DFT results

crystal, case, functional, remark, result
two-atom system of uncharged Li and Ag in free space, "lowest electronic state found, head-on collision, by centre-of-mass energy", scalar-relativistic r²SCAN, not checked against measurements, closest-approach distance at 1000 eV 0.3255 Å; closest-approach distance at 3000 eV 0.1928 Å
an isolated pair of neutral Re and Au atoms, "lowest electronic state found, head-on collision, by centre-of-mass energy", scalar-relativistic LDA, not checked against measurements, closest-approach distance at 1000 eV 0.776 Å; closest-approach distance at 3000 eV 0.587 Å
two-atom system of uncharged Cl and Zr in free space, "lowest electronic state found, head-on collision, by centre-of-mass energy", scalar-relativistic PBE0, not checked against measurements, closest-approach distance at 1 eV 1.724 Å; closest-approach distance at 3 eV 1.665 Å; closest-approach distance at 10 eV 1.527 Å; closest-approach distance at 30 eV 1.323 Å; closest-approach distance at 100 eV 1.046 Å; closest-approach distance at 300 eV 0.794 Å
two-atom system of uncharged Al and Hf in free space, "lowest electronic state found, head-on collision, by centre-of-mass energy", scalar-relativistic r²SCAN, "not checked against measurements; lacks spin-orbit coupling, which matters here", closest-approach distance at 1 eV 1.982 Å; closest-approach distance at 3 eV 1.827 Å; closest-approach distance at 10 eV 1.576 Å; closest-approach distance at 30 eV 1.314 Å; closest-approach distance at 100 eV 1.030 Å
two-atom system of uncharged He and Re in free space, "lowest electronic state found, head-on collision, by centre-of-mass energy", scalar-relativistic r²SCAN, not checked against measurements, closest-approach distance at 300 eV 0.4735 Å; closest-approach distance at 1000 eV 0.2991 Å; closest-approach distance at 3000 eV 0.1836 Å
an isolated pair of neutral Ar and Ti atoms, "lowest electronic state found, head-on collision, by centre-of-mass energy", scalar-relativistic ωB97M-V, not checked against measurements, closest-approach distance at 1 eV 2.241 Å; closest-approach distance at 3 eV 1.903 Å; closest-approach distance at 10 eV 1.582 Å; closest-approach distance at 30 eV 1.281 Å; closest-approach distance at 100 eV 0.952 Å; closest-approach distance at 300 eV 0.716 Å
two-atom system of uncharged S and Mn in free space, "lowest electronic state found, head-on collision, by centre-of-mass energy", scalar-relativistic r²SCAN, not checked against measurements, closest-approach distance at 1000 eV 0.4656 Å; closest-approach distance at 3000 eV 0.3083 Å
two-atom system of uncharged Cu and Rh in free space, "lowest electronic state found, head-on collision, by centre-of-mass energy", scalar-relativistic r²SCAN, not checked against measurements, closest-approach distance at 1000 eV 0.608 Å; closest-approach distance at 3000 eV 0.4368 Å
an isolated pair of neutral Nb and W atoms, "lowest electronic state found, head-on collision, by centre-of-mass energy", scalar-relativistic MP2, not checked against measurements, closest-approach distance at 300 eV 0.933 Å; closest-approach distance at 1000 eV 0.705 Å; closest-approach distance at 3000 eV 0.520 Å
two-atom system of uncharged Cr and Xe in free space, "lowest electronic state found, head-on collision, by centre-of-mass energy", scalar-relativistic Hartree-Fock, not checked against measurements, closest-approach distance at 1000 eV 0.621 Å; closest-approach distance at 3000 eV 0.4407 Å
an isolated pair of neutral Ar and Ca atoms, "lowest electronic state found, head-on collision, by centre-of-mass energy", scalar-relativistic ωB97M-V, not checked against measurements, closest-approach distance at 1000 eV 0.4675 Å; closest-approach distance at 3000 eV 0.3032 Å
two-atom system of uncharged Li and Se in free space, "lowest electronic state found, head-on collision, by centre-of-mass energy", scalar-relativistic PBE0, not checked against measurements, closest-approach distance at 1000 eV 0.2794 Å; closest-approach distance at 3000 eV 0.1656 Å
system of two uncharged Sr atoms in free space, "lowest electronic state found, head-on collision, by centre-of-mass energy", scalar-relativistic PBE0, not checked against measurements, closest-approach distance at 1 eV 3.137 Å; closest-approach distance at 3 eV 2.446 Å; closest-approach distance at 10 eV 1.922 Å; closest-approach distance at 30 eV 1.558 Å; closest-approach distance at 100 eV 1.200 Å; closest-approach distance at 300 eV 0.905 Å
an isolated pair of neutral Cr and Te atoms, "lowest electronic state found, head-on collision, by centre-of-mass energy", scalar-relativistic Hartree-Fock, not checked against measurements, closest-approach distance at 1 eV 2.118 Å; closest-approach distance at 3 eV 1.978 Å; closest-approach distance at 10 eV 1.723 Å; closest-approach distance at 30 eV 1.438 Å; closest-approach distance at 100 eV 1.141 Å; closest-approach distance at 300 eV 0.871 Å
two-atom system of uncharged Ar and Cu in free space, "lowest electronic state found, head-on collision, by centre-of-mass energy", scalar-relativistic PBE0, not checked against measurements, closest-approach distance at 1000 eV 0.501 Å; closest-approach distance at 3000 eV 0.3331 Å
two-atom system of uncharged Cr and Cu in free space, "lowest electronic state found, head-on collision, by centre-of-mass energy", scalar-relativistic LDA, not checked against measurements, closest-approach distance at 1 eV 1.670 Å; closest-approach distance at 3 eV 1.571 Å; closest-approach distance at 10 eV 1.388 Å; closest-approach distance at 30 eV 1.179 Å; closest-approach distance at 100 eV 0.935 Å; closest-approach distance at 300 eV 0.718 Å
two-atom system of uncharged Xe and W in free space, "lowest electronic state found, head-on collision, by centre-of-mass energy", scalar-relativistic MP2, not checked against measurements, closest-approach distance at 300 eV 1.015 Å; closest-approach distance at 1000 eV 0.755 Å
an isolated pair of neutral Cl and Ga atoms, "lowest electronic state found, head-on collision, by centre-of-mass energy", scalar-relativistic Hartree-Fock, not checked against measurements, closest-approach distance at 1 eV 1.657 Å; closest-approach distance at 3 eV 1.588 Å; closest-approach distance at 10 eV 1.438 Å; closest-approach distance at 30 eV 1.230 Å; closest-approach distance at 100 eV 0.948 Å; closest-approach distance at 300 eV 0.711 Å
an isolated pair of neutral Ge and Os atoms, "lowest electronic state found, head-on collision, by centre-of-mass energy", scalar-relativistic MP2, "not checked against measurements; lacks spin-orbit coupling, which matters here; less sure, as one determinant describes the pair poorly", closest-approach distance at 30 eV 1.373 Å
two-atom system of uncharged Be and C in free space, "lowest electronic state found, head-on collision, by centre-of-mass energy", scalar-relativistic LDA, not checked against measurements, closest-approach distance at 1 eV 1.165 Å; closest-approach distance at 3 eV 1.093 Å; closest-approach distance at 10 eV 0.926 Å; closest-approach distance at 30 eV 0.697 Å; closest-approach distance at 100 eV 0.4502 Å; closest-approach distance at 300 eV 0.2915 Å
two-atom system of uncharged B and Pt in free space, "lowest electronic state found, head-on collision, by centre-of-mass energy", scalar-relativistic Hartree-Fock, not checked against measurements, closest-approach distance at 300 eV 0.627 Å; closest-approach distance at 1000 eV 0.4237 Å; closest-approach distance at 3000 eV 0.2774 Å
two-atom system of uncharged N and Tc in free space, "lowest electronic state found, head-on collision, by centre-of-mass energy", scalar-relativistic ωB97M-V, not checked against measurements, closest-approach distance at 1 eV 1.254 Å; closest-approach distance at 3 eV 1.218 Å; closest-approach distance at 10 eV 1.129 Å; closest-approach distance at 30 eV 0.994 Å; closest-approach distance at 100 eV 0.809 Å; closest-approach distance at 300 eV 0.627 Å
two-atom system of uncharged O and Xe in free space, "lowest electronic state found, head-on collision, by centre-of-mass energy", scalar-relativistic MP2, not checked against measurements, closest-approach distance at 1 eV 1.666 Å; closest-approach distance at 3 eV 1.540 Å; closest-approach distance at 10 eV 1.359 Å; closest-approach distance at 30 eV 1.169 Å; closest-approach distance at 100 eV 0.937 Å; closest-approach distance at 300 eV 0.702 Å
an isolated pair of neutral Na and Cu atoms, "lowest electronic state found, head-on collision, by centre-of-mass energy", scalar-relativistic LDA, not checked against measurements, closest-approach distance at 1000 eV 0.4254 Å; closest-approach distance at 3000 eV 0.281 Å
an isolated pair of neutral Al and Cs atoms, "lowest electronic state found, head-on collision, by centre-of-mass energy", scalar-relativistic r²SCAN, not checked against measurements, closest-approach distance at 1000 eV 0.554 Å; closest-approach distance at 3000 eV 0.3707 Å
two-atom system of uncharged Ne and I in free space, "lowest electronic state found, head-on collision, by centre-of-mass energy", scalar-relativistic ωB97M-V, not checked against measurements, closest-approach distance at 1 eV 2.213 Å; closest-approach distance at 3 eV 1.905 Å; closest-approach distance at 10 eV 1.553 Å; closest-approach distance at 30 eV 1.256 Å; closest-approach distance at 100 eV 0.981 Å; closest-approach distance at 300 eV 0.746 Å
an isolated pair of neutral Ti and Se atoms, "lowest electronic state found, head-on collision, by centre-of-mass energy", scalar-relativistic ωB97M-V, not checked against measurements, closest-approach distance at 1000 eV 0.540 Å; closest-approach distance at 3000 eV 0.3773 Å
an isolated pair of neutral He and In atoms, "lowest electronic state found, head-on collision, by centre-of-mass energy", scalar-relativistic ωB97M-V, not checked against measurements, closest-approach distance at 1 eV 1.859 Å; closest-approach distance at 3 eV 1.527 Å; closest-approach distance at 10 eV 1.202 Å; closest-approach distance at 30 eV 0.937 Å; closest-approach distance at 100 eV 0.661 Å; closest-approach distance at 300 eV 0.4521 Å
two-atom system of uncharged Cl and Se in free space, "lowest electronic state found, head-on collision, by centre-of-mass energy", scalar-relativistic CCSD(T), not checked against measurements, closest-approach distance at 1000 eV 0.522 Å
two-atom system of uncharged Ga and Re in free space, "lowest electronic state found, head-on collision, by centre-of-mass energy", scalar-relativistic PBE0, not checked against measurements, closest-approach distance at 300 eV 0.883 Å; closest-approach distance at 1000 eV 0.661 Å; closest-approach distance at 3000 eV 0.4871 Å
an isolated pair of neutral Ca and As atoms, "lowest electronic state found, head-on collision, by centre-of-mass energy", scalar-relativistic PBE0, not checked against measurements, closest-approach distance at 1000 eV 0.530 Å; closest-approach distance at 3000 eV 0.362 Å
an isolated pair of neutral Ca and Co atoms, "lowest electronic state found, head-on collision, by centre-of-mass energy", scalar-relativistic ωB97M-V, not checked against measurements, closest-approach distance at 1000 eV 0.503 Å; closest-approach distance at 3000 eV 0.3361 Å